Computed values

rhombohedral Cd2La3Ca3 (R-3m, no. 166) by PBE => density of states N(E) averaged over approximately E_F ± 0.4 eV 1.327 states/eV per atom
Zn5Se2Te3 (R3m) by PBE => C13 27.22 GPa, C33 91.28 GPa, C44 20.75 GPa
AgAuCuSn (P3m1) by PET-OMAD-S (machine-learned potential) => mean atomic volume 19.1 Å³/atom
TaMoS4 (P-6m2), neutral Ta vacancy, under +1% of biaxial strain in the (0001) plane, 24-atom cell by PBE+D3(BJ) => average displacement of first-nearest-neighbor atoms away from the defect site 0.034 angstrom, maximum host-atom displacement 0.072 angstrom
monoclinic Co5Fe (Cm, no. 8) by r²SCAN => total magnetic moment per atom 1.86 μ_B/atom
monoclinic NbTaS2Se2 (C2/m, no. 12) by PBE+D3(BJ) => cell parameter a 12.49 angstrom, b 3.372 angstrom, c 5.843 angstrom, ρ 6.749 g/cm^3, avg. NN distance r_NN 2.508 angstrom, conventional unit cell angle β 97.28 °
SnSiC2 (P63mc), (11-20) surface, 8.4 Å film by MACE-MPA-0 (machine-learned potential) => surface energy σ 1.22 J/m2
orthorhombic Bi2Li9Sb(001) slab (Immm, no. 71), 14.0 Å film by r²SCAN => calculated lowest direct bandgap 1.219 eV